Calculated properties

Q: What does r²SCAN+rVV10 give for In2Sn2S3 (space group C2/c)?
A: The ε2 at 3 eV excluding the intraband (Drude) term is 18 and the ε2 at 5 eV excluding the intraband (Drude) term is 9.0.

Task: estimate the r²SCAN shifted to the HSE06 gap result for Rb3EuV2O8 (space group P-3m1).
Answer: n(0) 1.77, electronic contribution to the dielectric constant 3.12, real refractive index (589 nm) 1.80, Δn (long-wavelength limit) 0.029, Δn(589 nm) 0.023 and reciprocal dispersive power 29

Q: What does DFT-r2SCAN give for K2MgMo2O8·2H2O (space group P-1, no. 2)?
A: The electric field gradient Vzz at K is 1.25 ×10²¹ V/m², the EFG asymmetry (K) is 0.41, the K quadrupolar coupling magnitude is 1.83 MHz, the highest ν_NQR(K) is 0.940 MHz, the electric field gradient Vzz at Mg is 0.37 ×10²¹ V/m² and the EFG asymmetry (Mg) is 0.69.

Task: estimate the DFT-r2SCAN result for Pa2Pt4BeSi3 (space group P-4m2).
Answer: avg. Bader charge (Pa) 1.89 e, avg. Bader charge (Pt) -2.02 e, avg. Bader charge (Be) 1.46 e and avg. Bader charge (Si) 0.95 e

Q: What does r²SCAN+U give for GdMnTeO6 (space group C2/c, no. 15)?
A: The electric field gradient Vzz at Gd is -12.0 ×10²¹ V/m², the EFG asymmetry (Gd) is 0.27, the Gd quadrupolar coupling magnitude is 369 MHz, the highest ν_NQR(Gd) is 187 MHz, the electric field gradient Vzz at Mn is -5.29 ×10²¹ V/m² and the EFG asymmetry (Mn) is 0.40.

Q: What does DFT-r2SCAN give for Sr6Ag5Ga (space group Immm, no. 71)?
A: The ρλ product along the least favorable axis is 22.3 ×10⁻¹⁶ Ω m².

Q: What does DFT-r2SCAN give for La4PdGa (space group C2/c, no. 15)?
A: The partial DOS of La 5d states at EF per eV and La atom is 0.90, the partial DOS of La 4f states at EF per eV and La atom is 0.10, the partial DOS of Pd 4d states at EF per eV and Pd atom is 0.15, the partial DOS of Ga 4s states at EF per eV and Ga atom is 0.029 and the partial DOS of Ga 4p states at EF per eV and Ga atom is 0.45.

Task: estimate the DFT-r2SCAN result for V4SnC2S (space group P-6m2, no. 187) (remark: metallic, and in good metals electrons carry most of the heat).
Answer: K/G 1.76, longitudinal elastic wave velocity (vl) 6.72 km s⁻¹, transverse acoustic velocity 3.82 km s⁻¹, mean sound velocity vm 4.25 km s⁻¹, T_Debye 547 K and minimum lattice contribution to the thermal conductivity 1.5 W m⁻¹ K⁻¹

Task: estimate the DFT-r2SCAN result for LiSr2PuO6 (space group P21/c, no. 14).
Answer: formation energy -2.82 eV/atom

Q: What does r²SCAN+rVV10 give for BaBiAs (space group C2/m, no. 12)?
A: The shortest As–As distance is 2.70 Å, the shortest Bi–As bond length is 2.77 Å and the shortest Ba–As bond length is 3.33 Å.

Q: What does DFT-r2SCAN give for CaIrGa (space group Pnma, no. 62)?
A: The average interband ε₂ between 800 and 2500 nm is 29.

Task: estimate the r²SCAN+rVV10 result for C2H9N4O5P (space group P-1, no. 2).
Answer: elastic constant C45 2.3 GPa, elastic constant C46 2.3 GPa and elastic constant C56 -0.2 GPa

Task: estimate the DFT-r2SCAN result for GaAl3N4 (space group Pmn21).
Answer: shear modulus G 128 GPa, Young's modulus of elasticity 318 GPa, Poisson ratio (ν) 0.24, volumetric mass density 4.03 g/cm³, bulk modulus B 207 GPa and universal anisotropic index 0.06

Q: What does DFT-r2SCAN give for Er2Zn17 (space group R-3m, no. 166)?
A: The ρλ product along the least favorable axis is 20.3 ×10⁻¹⁶ Ω m².

Q: What does DFT-r2SCAN give for Sc3CuGa5 (space group P-62m, no. 189)?
A: The g(EF) is 0.47 per eV per atom.

Q: What does DFT-r2SCAN give for Heusler Co2TiSn (space group Fm-3m, no. 225)?
A: The slope of ln(magnetic moment) vs. ln(volume) is 1.62 and the bulk modulus B is 171 GPa.